{"compound": "trigonal NbHfCN", "space_group": "P3m1", "method": "DFT-PBEsol", "remark": "without LO-TO splitting", "highest-frequency Γ mode without LO–TO splitting [cm-1]": 720}
{"compound": "hexagonal In2ZnMg6", "space_group": "P-62m", "method": "DFT-PBEsol", "remark": "without LO-TO splitting", "highest-frequency Γ mode without LO–TO splitting [cm-1]": 243}
{"compound": "monoclinic NbAuS3", "space_group": "P21/m", "method": "rVV10", "remark": "without LO-TO splitting", "highest-frequency Γ mode without LO–TO splitting [cm-1]": 414}
{"compound": "tetragonal NbTi4CN4", "space_group": "I4/mmm", "method": "DFT-PBEsol", "remark": "without LO-TO splitting", "highest-frequency Γ mode without LO–TO splitting [cm-1]": 676}